Computed values

Task: estimate the LDA result for a (101) slab of Cu2ZnBr4 [No. 121] (10.0 Å thick layer) (remark: doubtful: it includes the strain energy of another functional's geometry).
Answer: surface formation energy 0.2 J m-2

Q: What does HSE06 give for the (11-20) surface of Ga4AlAs4Sb [R3m] (4.1 Å film)?
A: The surface formation energy is 0.5 J m-2.